Calculated properties

monoclinic CsBSe3 (P21/c, no. 14)
functional: HSE06@PBE
theoretical band gap: 2.58 eV